## B5H9 (pentaborane) (I4mm, #107)
r2SCAN+rVV10 shifted to the HSE06 gap results
n_o(589 nm): 1.68
n (E ∥ c, λ = 589 nm): 1.63

## Na3H2F (C2/c)
r2SCAN shifted to the HSE06 gap results
refractive index at 589 nm normal to the bc plane: 1.56
refractive index along the b axis at 589 nm: 1.56
n (E ∥ c, λ = 589 nm): 1.57

## Tb3ReO7 (Amm2)
r2SCAN shifted to the HSE06 gap results
refractive index for 589 nm light polarised parallel to the a-axis: 2.44
refractive index along the b axis at 589 nm: 2.31
n (E ∥ c, λ = 589 nm): 2.24

## Cs2MnI2Br4 (I4/mmm, #139)
r2SCAN+U+rVV10 shifted to the HSE06 gap results
n_o(589 nm): 1.68
n (E ∥ c, λ = 589 nm): 2.77

## C15H11Br2MnN3 (C2/c)
r2SCAN+rVV10 shifted to the HSE06 gap results
refractive index (589 nm, 56° from c): 1.62
refractive index along the b axis at 589 nm: 2.02
refractive index for 589 nm light polarised at an angle of 18° to the a-axis: 2.06

## Ba3(SH)4S (P-3m1, #164)
r2SCAN+rVV10 shifted to the HSE06 gap results
n_o(589 nm): 1.94
n (E ∥ c, λ = 589 nm): 1.89

## CaBeF4 (calcium fluoroberyllate) (I4_1/amd, #141)
r2SCAN shifted to the HSE06 gap results
n_o(589 nm): 1.40
n (E ∥ c, λ = 589 nm): 1.42
experimental value: refractive index = 1.388 (at 589 nm, least principal value), refractive index = 1.393 (at 589 nm, greatest principal value)

## Ag3SiP7 (P2_1/m, #11)
r2SCAN shifted to the HSE06 gap results
refractive index at 589 nm normal to the ab plane: 4.18
refractive index for 589 nm light polarised parallel to the a-axis: 5.02
refractive index along the b axis at 589 nm: 5.00